formula & space group & system & theory & result \\
\hline
trigonal Ni-Ag-Cu compound NiAgCu$_4$ & P-3m1, #164 & (10-10) face, 9.0 Å film & EAM (force field) & surface energy per unit area 1.39 J m-2 \\
TiNiZnIn & F-43m & - & WC & formation energy from the elements -0.21 eV/atom \\
rhombohedral Mg-Ag-Al compound Mg$_3$Ag$_4$Al & R-3m, #166 & neutral Ag vacancy (next to 6 Ag, 1 Al and 7 Mg), 32-atom cell & r2SCAN & maximum host-atom displacement 0.120 Å \\
rhombohedral titanium aluminum carbide Ti$_2$AlC & R3m, #160 & - & LDA & density of states N(E) averaged over approximately E$_F$ ± 0.2 eV 0.362 states/eV per atom; average v$_F$ 4.040 10⁵ m/s \\
HfMoPt4Si6 & Pm & Ge substituting for Si (next to 2 Hf, 2 Mo and 2 Pt), 1 in 12 & PET-OMat-S (machine-learned potential) & substitution energy E$_{sub}$ 0.46 eV \\
tetragonal ZnCN$_2$ & I-42d, #122 & Hg replacing Zn, 1 in 12 & HSE06 & a 9.039 Å; unit-cell edge length c 5.380 Å; average distance from the impurity site to the 4 nearest atoms 2.257 Å; ΔV$_{atom}$/V$_{atom}$ 2.260 % \\
Ca3ScCu4 & P4/mmm & - & r2SCAN & a 3.444 Å; unit-cell edge length c 14.00 Å; density 4.195 g/cm3; mean nearest-neighbor separation 2.910 Å; avg. distance from Cu to its 8 NNs 2.974 Å \\
tetragonal GeTe & P4/m, #83 & (110) face, 13.8 Å film & HISS & VBM depth below vacuum 4.68 eV \\
VW2CN2 & P-6m2 & (11-20) surface, 8.5 Å film & v2-sregTM & WF 4.76 eV \\
Ta5Ga3 & I4/mcm & - & PBEsol & calculated E$_g$ 0.00 eV \\
monoclinic ordered Ga$_{2.5}$Al$_{0.5}$N$_2$As & Cm, #8 & neutral As vacancy (next to 2 Al and 2 Ga), 36-atom cell & HSE06 & calculated widest gap in the density of states around E$_F$ 0.398 eV; calculated occupied-unoccupied gap 0.000 eV \\
SrPd2GeP & I4mm & neutral Ge vacancy, 25-atom cell & HSE06 & density of states N(E) averaged over approximately E$_F$ ± 0.4 eV 0.343 states/eV per atom \\